compound	symmetry	method	result
monoclinic C$_5$H$_{11}$NO$_2$S	No. 15	r2SCAN+rVV10	m$_e$* 1.80 m₀
K4Ac3PuO8	R-3m	r²SCAN	ab-plane effective electron mass 3.9 m₀; m$_e$* along c 5.8 m₀
monoclinic OsScSr$_2$O$_6$	No. 14	r²SCAN	Pugh ratio (K/G) 2.04; longitudinal acoustic velocity 6.51 km/s; shear wave velocity 3.54 km/s; mean sound velocity v$_m$ 3.95 km/s; Debye temperature (Θ$_D$) 503 K; minimal lattice thermal conductivity (k$_{min}$) 1.4 W m⁻¹ K⁻¹
triclinic C$_{10}$H$_{26}$O$_6$P$_2$Sn	No. 2	r2SCAN+rVV10	energy spacing of the two uppermost valence bands 0.03 eV